Calculated properties

Task: estimate the r2SCAN+rVV10 result for the reaction HfCl4 → HfCl3* + Cl* at a full inhibitor layer of methanethiol (bound by MeSH → CH3S* + ½ H2; 6.3 per nm²) on clean ruthenium (0001) surface (1.57 nm² cell) (remark: an unconfirmed saddle).
Answer: transition-state Hf–Cl distance (reacting atoms) 3.37 Å and transition-state Cl–Ru distance (reacting atoms) 2.58 Å

Task: estimate the r2SCAN+rVV10 result for the reaction HfCpCl3 → Hf(C5H5)Cl2* + Cl* (HfCpCl3 = trichloro(cyclopentadienyl)hafnium) at a full inhibitor layer of acetic acid (bound by AcOH → C2H3O2* + ½ H2; 7.4 per nm²) on clean tungsten (110) surface (1.48 nm² cell) (remark: the inhibitors move aside, over an unknown barrier).
Answer: transition-state Hf–Cl distance (reacting atoms) 3.17 Å and transition-state Cl–W distance (reacting atoms) 2.91 Å